Computed values

## Ge3 Si10 Sn1 (No. 8), As_Ge center (site 1 of 3), 1 in 6
DFT-PBEsol results
remark: doubtful: it relaxed to a cell whose proportions differ from the given one's by over 8%
calculated HOMO-LUMO gap: 0.000 eV

## lead cadmium tin telluride (PbCdSnTe3) (No. 44), (010) surface plane, 12.6 Å film
BEEF-vdW results
remark: doubtful: it includes the strain energy of another functional's geometry
surface energy per unit area: 0.20 J/m2

## Al1 As1 B2 P2 (No. 5), N_P center (next to 2 Al and 2 B), 1 in 12
r²SCAN+rVV10 results
substitution energy: 0.24 eV

## BaCu2In (R-3m), neutral O interstitial, 32-atom cell, from the pure elements
SevenNet-0 (machine-learned potential) results
formation enthalpy: -3.36 eV